DFT results

compound; space group; theory; remark; ΔE_f [eV atom⁻¹]
CdZn4Se4Te; R3m, rhombohedral; DFT (r2SCAN); -; -0.7
IrCo4; R-3m, rhombohedral; DFT (r2SCAN); -; 0.0
Zr8Co2NiPt; P422, tetragonal; AM05; -; -0.4
MoRh6Ga; P4/mmm; hybrid DFT (HSE06); -; -0.4
Sr2AgAuCo2Si4; C222, orthorhombic; DFT (r2SCAN); -; -0.3
ScRhS; F-43m, cubic; DFT (r2SCAN); -; -1.1
CaRhZn2; R3m, rhombohedral; DFT-PBEsol; -; -0.3
Pb7Ge4Si; P3m1; OFR2; doubtful: it includes the strain energy of another functional's geometry; 0.3
LaHgS2; Pmma, orthorhombic; DFT (r2SCAN); -; -1.3
BTe; R-3m; rMS-RPBEl; doubtful: it includes the strain energy of another functional's geometry; 0.1
Li2BaCdSb2; C2/m, monoclinic; AM05; doubtful: this method may have relaxed the cell to another structure than the given one; -0.7
Rh3In4; Cmmm, orthorhombic; PET-OMAD-S (machine-learned potential); -; -0.4